[ωB97M-V//ωB97X-D3(BJ)] gas-phase dissociative electron attachment e⁻ + GeHEt3 → GeEt3 + H⁻ (remark: not checked against measurements): thermochemical threshold energy at 0 K = 2.84 eV
[ωB97M-V//ωB97X-D3(BJ)] gas-phase dissociative electron attachment e⁻ + Te(vinyl)Cl → TeCl + C2H3⁻ (remark: not checked against measurements): thermochemical threshold energy at 0 K = 1.87 eV
[ωB97M-V//ωB97X-D3(BJ)] gas-phase dissociative electron attachment e⁻ + Co(allyl)(CO) → Co(CO) + allyl⁻ (remark: not checked against measurements; spin-contaminated): thermochemical threshold energy at 0 K = 2.16 eV
[B2GP-PLYP-D3(BJ)//ωB97X-D3(BJ)] dissociative electron capture by gaseous IrCl(NH₂) to form the IrCl⁻ anion and neutral NH₂ (remark: not checked against measurements; a ground state's spin is unsure; spin-contaminated): thermochemical threshold energy at 0 K = 1.55 eV